Computed values

compound & space group & theory & result \\
\hline
HfV4Ru5 & P4/mmm & DFT (r2SCAN) & mean Bader charge (Hf) 1.38 e; mean Bader charge (V) 1.13 e; mean Bader charge (Ru) -1.18 e \\
sodium rhenium oxide Na$_{3}$ReO$_{5}$ & P3$_{1}$21, #152 & DFT (r2SCAN) & mean Bader charge (Na) 0.89 e; mean Bader charge (Re) 2.99 e; mean Bader charge (O) -1.13 e \\
Mg-Rh compound Mg$_{2}$Rh & Pnma, #62 & DFT (r2SCAN) & mean Bader charge (Mg) 1.51 e; mean Bader charge (Rh) -3.02 e \\
Ra2CuCl6 & P21/c & r2SCAN+U+rVV10 & mean Bader charge (Ra) 1.66 e; mean Bader charge (Cu) 1.01 e; mean Bader charge (Cl) -0.72 e \\
Ti$_{2}$CTe & P6$_{3}$/mmc, #194 & DFT (r2SCAN) & mean Bader charge (Ti) 1.53 e; mean Bader charge (C) -2.09 e; mean Bader charge (Te) -0.97 e \\
HoAsSe & Pnma & DFT (r2SCAN) & mean Bader charge (Ho) 1.81 e; mean Bader charge (As) -0.57 e; mean Bader charge (Se) -1.25 e \\
silver molybdenum oxide Ag$_{4}$Mo$_{5}$O$_{17}$ & P-1, #2 & DFT (r2SCAN) & mean Bader charge (Ag) 0.81 e; mean Bader charge (Mo) 2.76 e; mean Bader charge (O) -1.00 e \\
triclinic La6NiRhIn2 & #2 & DFT (r2SCAN) & mean Bader charge (La) 1.17 e; mean Bader charge (Ni) -1.52 e; mean Bader charge (Rh) -1.68 e; mean Bader charge (In) -1.90 e \\
La-Zn-Ga compound LaZnGa & P6$_{3}$/mmc, #194 & DFT (r2SCAN) & mean Bader charge (La) 1.44 e; mean Bader charge (Zn) -0.45 e; mean Bader charge (Ga) -0.99 e \\
CuInSeS & R3m, #160 & DFT (r2SCAN) & mean Bader charge (Cu) 0.44 e; mean Bader charge (In) 1.18 e; mean Bader charge (Se) -0.71 e; mean Bader charge (S) -0.91 e \\
Ti6GaAl & P-6m2 & DFT (r2SCAN) & mean Bader charge (Ti) 0.51 e; mean Bader charge (Ga) -1.64 e; mean Bader charge (Al) -1.40 e \\
Sr3Ag4Zn2 & C2/m & DFT (r2SCAN) & mean Bader charge (Sr) 1.38 e; mean Bader charge (Ag) -0.85 e; mean Bader charge (Zn) -0.37 e \\
Mn$_{2}$O(PO$_{4}$) & Pnma, #62 & r2SCAN+U & mean Bader charge (Mn) 1.74 e; mean Bader charge (P) 3.89 e; mean Bader charge (O) -1.47 e \\
Ba$_{2}$GaO$_{3}$F & P4/nmm, #129 & DFT (r2SCAN) & mean Bader charge (Ba) 1.58 e; mean Bader charge (Ga) 1.90 e; mean Bader charge (O) -1.39 e; mean Bader charge (F) -0.87 e \\
cubic KCdF3 & Pm-3m & DFT (r2SCAN) & mean Bader charge (K) 0.92 e; mean Bader charge (Cd) 1.49 e; mean Bader charge (F) -0.80 e \\
MgPoO$_{3}$ & Pnma, #62 & DFT (r2SCAN) & mean Bader charge (Mg) 1.76 e; mean Bader charge (Po) 2.36 e; mean Bader charge (O) -1.37 e \\
cesium lanthanum chloride Cs$_{3}$LaCl$_{6}$ & C2/c, #15 & r2SCAN+rVV10 & mean Bader charge (Cs) 0.87 e; mean Bader charge (La) 2.10 e; mean Bader charge (Cl) -0.79 e \\
scandium zinc oxide Sc$_{3}$Zn$_{3}$O & Fd-3m, #227 & DFT (r2SCAN) & mean Bader charge (Sc) 1.47 e; mean Bader charge (Zn) -0.87 e; mean Bader charge (O) -1.55 e \\
La-Co compound La$_{3}$Co & P6$_{3}$/mcm, #193 & DFT (r2SCAN) & mean Bader charge (La) 0.54 e; mean Bader charge (Co) -1.46 e \\
Cs$_{2}$PaI$_{5}$F & I4mm, #107 & r2SCAN+rVV10 & mean Bader charge (Cs) 0.85 e; mean Bader charge (Pa) 2.27 e; mean Bader charge (I) -0.65 e; mean Bader charge (F) -0.72 e \\
Ag-Al compound AgAl & Pmmn, #59 & DFT (r2SCAN) & mean Bader charge (Ag) -0.87 e; mean Bader charge (Al) 0.87 e \\
Mg-Ni-Pt compound Mg$_{8}$NiPt$_{2}$ & Immm, #71 & DFT (r2SCAN) & mean Bader charge (Mg) 1.47 e; mean Bader charge (Ni) -3.84 e; mean Bader charge (Pt) -3.95 e \\
β-potassium bismuth sulfide & - & r2SCAN+rVV10 & mean Bader charge (K) 0.80 e; mean Bader charge (Bi) 1.38 e; mean Bader charge (S) -1.09 e \\
magnesium zirconium nitride MgZr$_{3}$N & C2/m, #12 & DFT (r2SCAN) & mean Bader charge (Mg) 1.01 e; mean Bader charge (Zr) 0.33 e; mean Bader charge (N) -2.00 e \\
C$_{20}$H$_{10}$Cl$_{6}$O$_{2}$ & P-1, #2 & r2SCAN+rVV10 & mean Bader charge (C) 0.13 e; mean Bader charge (H) 0.08 e; mean Bader charge (O) -1.14 e; mean Bader charge (Cl) -0.20 e \\
zinc vanadium nitride Zn$_{2}$VN$_{3}$ & Cmc2$_{1}$, #36 & DFT (r2SCAN) & mean Bader charge (Zn) 1.16 e; mean Bader charge (V) 1.99 e; mean Bader charge (N) -1.44 e \\
LiAcIr2Ga2 & P-3m1 & DFT (r2SCAN) & mean Bader charge (Li) 0.86 e; mean Bader charge (Ac) 1.72 e; mean Bader charge (Ir) -1.61 e; mean Bader charge (Ga) 0.32 e \\
cesium copper mercury chloride Cs$_{3}$Cu$_{2}$HgCl$_{9}$ & P-3m1, #164 & r2SCAN+U+rVV10 & mean Bader charge (Cs) 0.87 e; mean Bader charge (Cu) 0.91 e; mean Bader charge (Hg) 0.95 e; mean Bader charge (Cl) -0.60 e \\
Ba-Mg-Ag-In compound BaMgAg$_{2}$In & I-4m2, #119 & DFT (r2SCAN) & mean Bader charge (Ba) 1.26 e; mean Bader charge (Mg) 1.33 e; mean Bader charge (Ag) -1.12 e; mean Bader charge (In) -0.35 e \\
Sr-Pd-Au-Ga compound SrPdAuGa$_{2}$ & I-4m2, #119 & DFT (r2SCAN) & mean Bader charge (Sr) 1.44 e; mean Bader charge (Pd) -0.72 e; mean Bader charge (Au) -1.00 e; mean Bader charge (Ga) 0.14 e \\
MoNi5Pt6 & Cmmm & DFT (r2SCAN) & mean Bader charge (Mo) 1.24 e; mean Bader charge (Ni) 0.34 e; mean Bader charge (Pt) -0.49 e \\
SrCu6Sb4 & P-6 & DFT (r2SCAN) & mean Bader charge (Sr) 1.37 e; mean Bader charge (Cu) -0.04 e; mean Bader charge (Sb) -0.28 e \\